Fe₅MnSi₄(221) slab (Cmcm) | DFT (r2SCAN) | surface energy 1.95 J/m²
BaPtO3 (P63/mmc) | TASK | calculated band gap 0.51 eV
EuRhAsF (P4/nmm), (001) surface | DFT (r2SCAN) (remark: on the second side of (001), next to As and Eu) | barrier to splitting adsorbed H2 in r2SCAN 1.35 eV | transition-state energy for splitting H2 in r2SCAN 1.24 eV | energy of H2's fragments side by side in r2SCAN 1.15 eV
EuSbO4 (P21/c) | DFT (r2SCAN) | volume 12.9 Å³ per atom
YNi4Ru (Cmmm), (111) surface | DFT (r2SCAN) | surface energy 2.16 J/m²
VTiO₃(11-23) slab (R3c) | DFT (r2SCAN) | surface energy 1.63 J/m²
CuRuY₂ (Fm-3m) | DFT (r2SCAN) | energy of formation -0.31 eV per atom
Sm₃SbO₇ (Cmcm) | DFT (r2SCAN) | shear modulus 89 GPa | Young's modulus 226 GPa
Gd2Sn2O7 (Fd-3m), (111) surface | DFT (r2SCAN) | surface energy 1.38 J/m²
AlGaSb₂ (I-42d) | r2SCAN+rVV10 | binding energy of a hydrogen-like donor 17.3 meV | orbital radius of a hydrogen-like donor 29.9 Å | static permittivity that screens a point charge 13.4
Ta4Si5As3 (P4mm) | DFT (r2SCAN) | shear modulus 116 GPa | Young's modulus 285 GPa
Li2CaRuSi (P4/nmm) | DFT (r2SCAN) | density 2.86 g/cm³ | energy above competing phases 41 meV/atom | cohesive energy 3.63 eV/atom | states at Fermi level 0.52 per eV per atom